First-principles data

formula, symmetry, system, functional, remark, net spin moment [μB per atom]
TiV3W8, P-4m2, -, vdW-DF-C09, -, 0.09
Cu3Nb2S8, P-3m1, in the Pd3Nb2S8 lattice, r²SCAN+rVV10, -, 0.23
UCoAl, P-62m, +0.75% biaxial strain in the (0001) plane, PBEsol, doubtful, 0.33
TaMn4Al3, P4/mmm, -, PBEsol, -, 0.69
Mg6Co2Ag, P-3m1, -, r²SCAN+SOC, -, 0.34
NbCo6Ti5, Cmmm, under 4 GPa, r2SCAN, -, 0.54
CdMoF6, R-3, "(0001) plane strained biaxially by +1.6%, remaining dimensions unchanged", r2SCAN, -, 0.25
Gd2Mn2O7, C2/m, -, PBEsol, -, 1.82
Ru3Co, Pmm2, -, LAK, -, 0.36
RhCo3, P-6m2, -0.5% uniaxial strain along [0001], LDA, -, 1.28
Pd4CoNiIn6, I4/mmm, -, HSEsol, -, 0.15
NaCoCl3, Cmc21, -, r²SCAN+D3(BJ), -, 0.60